LiBa2ReN4 (10-1) surface (P21/m) / DFT (r2SCAN) / ionization energy 2.83 eV
Bi4Zr3O12 (Ccc2) / hybrid DFT (HSE06) / theoretical least direct gap 4.30 eV / theoretical band gap with spin-orbit coupling 3.78 eV / density 7.52 g/cm³ / energy above competing phases 47 meV/atom
Cs2CaF4 (I4/mmm) / DFT (r2SCAN) / formation energy -3.50 eV/atom
Mn12Fe17 (I-43m) / DFT (r2SCAN) / bulk modulus 115 GPa
In2AlN3 (Cmc21), interstitial O / DFT (r2SCAN) / binding energy of one added O atom -0.71 eV / volume that one added O atom takes up 10.9 Å³ / change of the cell's net moment with one O atom added 0.00 μB
Cs4Ca3Cl10 (I4/mmm) / r2SCAN+rVV10 / shear modulus 12 GPa / Young's modulus 31 GPa
β-NaFeO2-type LiGaSe2 / r2SCAN+rVV10 / formation energy -1.04 eV/atom
Ca2NiO3Cl (P4/nmm) / r2SCAN+U+rVV10 / states at Fermi level 0.15 per eV per atom
Ba2CoWO6 (331) surface (Fm-3m) / DFT (r2SCAN) (remark: may be polar) / surface energy 1.08 J/m2
PrPdSb (P63/mmc), (0001) surface / DFT (r2SCAN) / surface energy 1.18 J/m2
Y2ZnCo2(CN)12 (P1), spin-unpolarized / DFT (r2SCAN) / density 1.75 g/cm³ / cohesive energy 5.87 eV/atom
PbAu3O6 (C2/m) / DFT (r2SCAN) / formation energy -0.40 eV/atom
Ca3HfSi2O9 (10-1) surface (P21/c) / DFT (r2SCAN) / surface energy 1.13 J/m2
Ti4C2O (C2/m) / DFT (r2SCAN) / shear modulus 120 GPa / Young's modulus 299 GPa
ScInTe3 (Cmc21) / hybrid DFT (HSE06) / theoretical least direct gap 1.21 eV
BaGdCl5 (C2/c) / a calculation of Ce³⁺'s light (r2SCAN+U ΔSCF and a learned potential's force constants) / width of each of Ce³⁺'s two emission bands at 300 K 151 meV